DFT results

r²SCAN predicts that iodine trapped by the aluminum vacancy in OsAl (Pm3̄m, no. 221) (I with 8 Os and 6 Al neighbors) has a net Bader charge of iodine of 0.22 e and an iodine atomic volume V from Bader partitioning of 15.5 Å³.

HSE06 on r2SCAN+rVV10 geometries gives a bilayer of GaSe-type GaInS2 (S-In-Ga-S from the bottom) on SnSe2 in AbC BccB stacking (sites lettered from the bottom, anions in capitals, strained to a common lattice) (remark: not checked against measurements) a theoretical bandgap of 1.4 eV.